Calculated properties

Calculations on Fe5BSi2 (I4/mcm, tetragonal) with r2SCAN yield a volume of 10.5 Å³/atom.
With r2SCAN, we obtain for YBO2Se (Cmc2_1, orthorhombic) (+1.2% uniaxial strain parallel to [010]) (remark: doubtful) a hole mass (harmonic mean over directions) of 0.732 m_e.
Calculations on Ta3ZnN (Cmcm) (at 6 GPa) with PBEsol yield a density of states within about 0.2 eV of the Fermi level of 0.387 states/eV per atom.
With PBEsol, we obtain for Ga3Al2P2Sb3 (I-4m2) a bulk modulus of 63 GPa.
With r2SCAN, we obtain for C4H12I4N2 (P-1, triclinic) (at p = 6 GPa) a lowest optical phonon at the zone centre (negative if imaginary) of 53.26 cm⁻¹.
With rev-vdW-DF2+SOC, we obtain for Mo3VS8 (P-6m2, hexagonal) (at p = 1.5 GPa) a density of states within about 0.4 eV of the Fermi level of 0.186 states/eV per atom, a largest spin moment on one atom of 0.565 μB and a largest orbital moment on one atom, in size of 0.001 μB.
Calculations on BaSr2MgTe4 (Imma, orthorhombic) with PBEsol yield an energy of formation of -1.43 eV/atom.
Calculations on Hf4Ag3PdCu4 (Fmm2, orthorhombic) with PET-MAD-S 1.6 (machine-learned potential) yield a volume of 16.5 Å³/atom.
Calculations on Ba3Sr5Mg (Imm2, orthorhombic) ((010)-plane biaxial strain: +1.5%, cell clamped out of plane) with r2SCAN yield a mean distance to the nearest neighbour of 4.043 Å, a shortest distance from Mg to its first shell of neighbours of 3.954 Å and a longest distance from Mg to its first shell of neighbours of 3.993 Å.
Calculations on Ta8Re (I4/mmm) with SevenNet-l3i5 (machine-learned potential) yield an energy of formation of -0.11 eV/atom.
Calculations on TiAlO3 (R3m, rhombohedral) with LDA+U+SOC yield a largest spin moment on one atom of 0.885 μB and a largest orbital moment on one atom, in size of 0.002 μB.
With rigid-ion Morse (force field), we obtain for NiZrO3 (R-3, rhombohedral) a bulk modulus of 162 GPa.
Calculations on μ-Nb6Co7 with PBEsol yield a net moment of 0.08 μB/atom.
With PBEsol, we obtain for AgInSTe (R3m) a bulk modulus of 51 GPa.
Calculations on TiMnCrO6 (P312, trigonal) with SCAN (remark: not the ground state) yield a net moment of 0.56 μB/atom.
With r2SCAN+D3(BJ), we obtain for C4H5BrClN3 (P-1) a lattice constant a of 5.834 Å, a lattice constant b of 7.179 Å, a lattice constant c of 8.347 Å, a density of 2.114 g/cm³, a mean distance to the nearest neighbour of 1.239 Å and a shortest distance from Br to its first shell of neighbours of 1.881 Å.